r2SCAN gives Ta6Nb (R-3) an ε_2^inter(3 eV) of 16 and an ε_2^inter(5 eV) of 16.
r²SCAN+rVV10 predicts that V2TeSe3 (P-6m2) has a closest V–Se contact distance of 2.51 angstrom and a closest V–Te contact distance of 2.67 angstrom.
r²SCAN+rVV10 gives LiBa2Pt (R3m) a Ba 5p orbital occupancy per atom of 6.0, a centre of gravity of the occupied Ba 5p states with respect to the Fermi energy of -14.27 eV, a Pt 5d orbital occupancy per atom of 9.5 and a centre of gravity of the occupied Pt 5d states with respect to the Fermi energy of -2.88 eV.
r2SCAN gives Sc3AgGa2 (P-3m1) a modulus of elasticity in shear of 34.6 GPa, a Young's modulus E of 91.6 GPa, a Poisson ratio (ν) of 0.32, a ρ_calc of 5.52 g/cm3, an inverse volume compressibility of 87.1 GPa and a universal anisotropy index A^U of 3.5.
r²SCAN+rVV10 shifted to the HSE06 gap predicts that RbPrSe4 (P4/nbm) has an ordinary-ray index of refraction at a wavelength of 589 nm of 3.03 and a real part of the refractive index for E ∥ c at 589 nm of 2.37.
r2SCAN gives Mn4Ni2GeSi (P-4m2) a mean Bader basin volume V_Bader of Mn of 11.1 Å³, a mean Bader basin volume V_Bader of Ni of 12.4 Å³, a mean Bader basin volume V_Bader of Ge of 16.1 Å³ and a mean Bader basin volume V_Bader of Si of 14.5 Å³.
r2SCAN gives Dy3Ru2Ge3 (Cmcm) a formation energy per atom of -0.9 eV per atom.
r2SCAN gives Y2HfFe9 (R-3m) a 11 component of the elastic stiffness tensor in Voigt notation of 185 GPa, a 12 component of the elastic stiffness tensor in Voigt notation of 77.3 GPa, a 13 component of the elastic stiffness tensor in Voigt notation of 81.2 GPa, a 33 component of the elastic stiffness tensor in Voigt notation of 230 GPa, a 44 component of the elastic stiffness tensor in Voigt notation of 49.1 GPa and a 14 component of the elastic stiffness tensor in Voigt notation of 3.8 GPa.
r2SCAN predicts that Ba3Sr3ZnIn2 (P-62m) has a Ba 5d PDOS at E_F (states/eV/Ba atom) of 1.08, a Sr 4d PDOS at E_F (states/eV/Sr atom) of 0.54, a Zn 3d PDOS at E_F (states/eV/Zn atom) of 0.005, an In 5s PDOS at E_F (states/eV/In atom) of 0.018 and an In 5p PDOS at E_F (states/eV/In atom) of 1.08.
HSE06 gives TlIn3Br4 (Cmmm) a calculated VBM–CBM gap of 1.6 eV.
r2SCAN gives KNb13O33 (C2/m) a principal EFG component V_zz at the K site of 4.40 ×10²¹ V/m², a K quadrupolar asymmetry parameter η_Q of 0.06, an abs(C_Q) for K of 6.42 MHz and a position of the highest-frequency peak in the potassium NQR spectrum of 3.21 MHz.
r2SCAN gives CaRuB4 (Pbam) a ⟨q_Bader⟩(Ca) of 1.38 e, a ⟨q_Bader⟩(Ru) of 0.16 e and a ⟨q_Bader⟩(B) of -0.38 e.
r²SCAN+U predicts that barium manganese niobate (P-3m1) has a 11 component of the elastic stiffness tensor in Voigt notation of 253 GPa, a 12 component of the elastic stiffness tensor in Voigt notation of 90.3 GPa, a 13 component of the elastic stiffness tensor in Voigt notation of 84.2 GPa, a 33 component of the elastic stiffness tensor in Voigt notation of 260 GPa, a 44 component of the elastic stiffness tensor in Voigt notation of 70.3 GPa and a 14 component of the elastic stiffness tensor in Voigt notation of 8.5 GPa.
r2SCAN gives Cu2Au5In (I4/mmm) a bulk resistivity times mean free path along the axis where the product is largest of 11.1 ×10⁻¹⁶ Ω m².
r2SCAN gives Pt4Cu3Ge (I4/mmm) an unscreened Drude plasma frequency ħω_p of 6.41 eV, a smallest principal value of unscreened ħω_p of 5.86 eV, a −Re(ε)/Im(ε) at a wavelength of 633 nm of 0.08, a solar-weighted absorptance of an optically thick sample of 37 %, a visible light transmittance of a 10 nm film of 23 % and a width of the hyperbolic region of 0.00 eV.
r²SCAN+rVV10 predicts that LaGaBr4 (C2/m) has a c-axis hole mass m_h,c of 0.60 m_0, an effective hole mass parallel to b of 4.2 m_0 and a hole effective mass along a* of 34 m_0.
HSE06 gives Ag3RhCl8 (C222) a max abs(m) in Ag atomic spheres of 0.39 μB and a max abs(m) in Cl atomic spheres of 0.16 μB.
r2SCAN predicts that Rb2HfMoN4 (I-4) has a calculated minimum direct band gap with spin-orbit coupling of 2.38 eV.
r2SCAN predicts that CaZr4S8 (R-3m) has a σ_abs/V for a small spherical nanoparticle in water at λ = 400–700 nm of 7.6 μm²/μm³ and a σ_abs/V for a small spherical nanoparticle in water at λ = 700–1350 nm of 13 μm²/μm³.
r2SCAN gives Ce4N2Se3 (Pnma) a net magnetic moment μ of 0.4 μB per atom.
r2SCAN gives ThCr2Si2-type NdCo2Si2 a color coordinate L* of 70, a redness (a*) of -2, a b* of 4 and a C* of 4.
HSE06 predicts that MgHf3Zr2N6 (C2/m) has a calculated VBM–CBM gap of 0.0 eV.
HSE06 predicts that C16H18N2O3S (P-1) has a calculated VBM–CBM gap of 3.5 eV.
r2SCAN gives Sc8Mg (Fmmm) a net magnetization of 0.025 T and an electron spin polarisation at ε_F of -12 %.
r2SCAN gives Hf2Cr4Zn3C3 (C2/c) a calculated fundamental gap including spin–orbit effects of 0.00 eV.
r2SCAN gives Sc4FeAl3 (P4/mmm) (remark: metallic, and in good metals electrons carry most of the heat) a bulk-to-shear modulus ratio of 2.19, a longitudinal sound velocity of 6.08 km s⁻¹, a v_t of 3.24 km s⁻¹, a mean sound velocity v_m of 3.62 km s⁻¹, a T_Debye of 407 K and a minimum lattice thermal conductivity of 1.0 W m⁻¹ K⁻¹.
r2SCAN predicts that Ca3Mg4Si4 (Immm) (remark: metallic, and in good metals electrons carry most of the heat) has a bulk-to-shear modulus ratio of 1.26, a longitudinal sound velocity of 7.08 km s⁻¹, a v_t of 4.40 km s⁻¹, a mean sound velocity v_m of 4.85 km s⁻¹, a T_Debye of 517 K and a minimum lattice thermal conductivity of 1.1 W m⁻¹ K⁻¹.
r²SCAN shifted to the HSE06 gap predicts that Cs3LaF7 (Cm) has a calculated optical absorption onset relative to E_g of 0.02 eV, a direct optical absorption onset E_onset at 10 μm⁻¹ of 1.85 eV, an α at 589 nm (direct transitions only) of 22 per μm and a theoretical maximum power conversion efficiency of a 0.5 μm thick solar cell from direct absorption of 22.9 %.
r2SCAN gives La2Rh3InAs4 (P-4m2) a plasma frequency of 3.28 eV, an rms band velocity at the Fermi level of 4.77 ×10⁵ m/s, a ρλ of 23.9 ×10⁻¹⁶ Ω m², a ħω_p,min of 2.29 eV, a largest intraband plasma frequency of 3.67 eV and a ρλ along the most favorable axis of 20.0 ×10⁻¹⁶ Ω m².
r2SCAN predicts that La3Rh2Au2Ge4 (Immm) has an unscreened Drude plasma frequency ħω_p of 3.28 eV, a smallest principal value of unscreened ħω_p of 2.90 eV, a lowest plasmon energy of 13.64 eV, a solar-weighted absorptance of an optically thick sample of 51 %, a visible light transmittance of a 10 nm film of 31 % and a width of the hyperbolic region of 0.00 eV.
r²SCAN+U gives MgTiO(BO3) (Pmc21) an electron effective mass m* of 16.00 m_0.
r2SCAN gives Mg8Ni2Pt (C2/m) a modulus of elasticity in shear of 23.8 GPa, a Young's modulus E of 62.3 GPa, a Poisson ratio (ν) of 0.31, a ρ_calc of 4.32 g/cm3, an inverse volume compressibility of 48.8 GPa and a universal anisotropy index A^U of 2.5.